B3PW91 gives Cs2AcLaSe3S (Pm) (remark: doubtful: it includes the strain energy of another functional's geometry) a mixing energy relative to Cs2AcLaS4 and Cs2AcLaSe4 in the P2/m structure of 5.354 meV per atom.